BEEF-vdW gives K6Au4BrCl in I4/mmm, No. 139 a hole conductivity effective mass (directional harmonic mean) of 0.315 m₀, a Hill shear modulus of 8.26 GPa, a Young's modulus (Voigt–Reuss–Hill average) of 20.99 GPa, a C11 of 25.41 GPa and a C12 of 11.89 GPa. r²SCAN gives ordered Na1.5Li0.5Se in P-4m2, No. 115 a hole conductivity effective mass (directional harmonic mean) of 0.855 m₀. rVV10 gives Rb4SSe in R-3m (remark: doubtful) a hole conductivity effective mass (directional harmonic mean) of 2.567 m₀. WC predicts that Ba5SnS6 in C2/m, No. 12 (remark: doubtful) has a hole conductivity effective mass (directional harmonic mean) of 1.609 m₀. optPBE-vdW gives MgCdZnTe3 in Imm2, No. 44 a hole conductivity effective mass (directional harmonic mean) of 0.261 m₀. PBEsol predicts that ordered In1.5Al0.5O3 in P-6m2, No. 187 (remark: doubtful) has a hole conductivity effective mass (directional harmonic mean) of 4.297 m₀. PBEsol gives K2Cs2SSe in P4mm (remark: doubtful) a hole conductivity effective mass (directional harmonic mean) of 1.919 m₀. r²SCAN gives Mg2In2O5 in R3m, No. 160 (remark: doubtful) a hole conductivity effective mass (directional harmonic mean) of 3.354 m₀.